Calculated properties

[GGA-PBEsol] InLi2O2F (P-3m1, trigonal): lowest optical phonon frequency at Γ (imaginary shown as negative) = 104.8 1/cm, average high-frequency dielectric constant = 3.374, isotropically averaged refractive index n(λ → ∞) = 1.837